1. rhombohedral palladium chromium oxide (PdCrO2) (R-3m, rhombohedral), (01-12) slab: r2SCAN vacuum work function 4.70 eV
2. orthorhombic K-Tl-Bi compound K3Tl3Bi2(021) slab (Cmcm, orthorhombic): r2SCAN vacuum work function 2.93 eV
3. hexagonal trititanium aluminide(10-10) slab (P63/mmc, hexagonal): r2SCAN vacuum work function 3.48 eV
4. tetragonal Ba-Mg-Sn compound BaMg2Sn2(102) slab (P4/nmm, tetragonal): r2SCAN vacuum work function 2.66 eV
5. hexagonal zirconium indium antimonide (Zr10In3Sb3) (P-62m, hexagonal), (10-10) slab: r2SCAN vacuum work function 4.19 eV
6. L21 Co2NbAl(110) slab: r2SCAN vacuum work function 4.45 eV
7. monoclinic tantalum niobium carbide (Ta4Nb2C5) (C2/m, monoclinic), (10-1) slab: r2SCAN vacuum work function 3.65 eV
8. tetragonal terbium manganese germanide (TbMn2Ge2) (I4/mmm, tetragonal), (103) slab: r2SCAN vacuum work function 3.93 eV
9. tetragonal molybdenum disilicide(001) slab: r2SCAN vacuum work function 4.58 eV; vs lab value: MoSi2 (I4/mmm): work function 4.5 eV
10. tetragonal Mn-Fe-Ga compound MnFeGa(102) slab (P4/nmm, tetragonal): r2SCAN vacuum work function 4.11 eV
11. orthorhombic Y-Sn compound YSn2(101) slab (Cmcm, orthorhombic): r2SCAN vacuum work function 3.82 eV
12. monoclinic Pt8Si2B(11-3) slab (C2/m, monoclinic): r2SCAN vacuum work function 5.09 eV
13. tetragonal barium tin antimonide (Ba4SnSb) (I41/amd, tetragonal), (110) slab: r2SCAN vacuum work function 2.44 eV
14. TiW7 (R-3m), (12-38) surface: r2SCAN+rVV10 vacuum work function 4.27 eV
15. orthorhombic tungsten molybdenum silicide (W2Mo3Si3) (Ibam, orthorhombic), (110) slab: r2SCAN vacuum work function 4.82 eV
16. Sc8C2N3 (C2/m), (100) surface: r2SCAN vacuum work function 3.77 eV
17. hexagonal titanium thallium carbide (Ti2TlC) (P63/mmc, hexagonal), (10-12) slab: r2SCAN vacuum work function 3.35 eV
18. rhombohedral Na-Sr-Ag compound Na2Sr2Ag15(01-12) slab (R-3m, rhombohedral): r2SCAN vacuum work function 3.36 eV
19. orthorhombic Ca-Ni-In compound CaNiIn3(101) slab (Pnma, orthorhombic), no spin: r2SCAN vacuum work function 3.70 eV
20. orthorhombic yttrium molybdenum carbide (YMoC2) (Pnma, orthorhombic), (100) slab: PBEsol vacuum work function 4.09 eV
21. cubic Sc-Os-Pt compound Sc2OsPt(331) slab (Fm-3m, cubic): r2SCAN+rVV10 vacuum work function 4.00 eV
22. orthorhombic calcium zinc silicide (Ca2Zn2Si3) (Cmcm, orthorhombic), (100) slab: r2SCAN vacuum work function 3.98 eV
23. Ti5VC3 (C2/m), (10-2) surface: r2SCAN vacuum work function 3.73 eV
24. tetragonal Mn-Ga-Al compound MnGaAl2(111) slab (I4/mmm, tetragonal): r2SCAN vacuum work function 4.24 eV
25. Mg2Ni2Sn (P-3m1), (01-12) surface, no spin: r2SCAN+rVV10 vacuum work function 4.00 eV
26. NiRhB (C2/m), (20-3) surface, no spin: r2SCAN vacuum work function 5.03 eV
27. Zr3Ag4 (I4/mmm), (110) surface: r2SCAN vacuum work function 4.22 eV
28. Sc4HfN4 (R-3m), (10-17) surface: r2SCAN vacuum work function 2.63 eV
29. monoclinic strontium aluminum silicide (Sr2Al2Si3) (C2/m, monoclinic), (20-1) slab: r2SCAN vacuum work function 2.02 eV
30. cubic Ho-In compound HoIn3(221) slab (Pm-3m, cubic): r2SCAN vacuum work function 3.92 eV
31. Mg2Pd6P (Immm), (101) surface: r2SCAN vacuum work function 4.83 eV
32. Hf5BSb3 (P63/mcm), (10-10) surface: r2SCAN vacuum work function 4.09 eV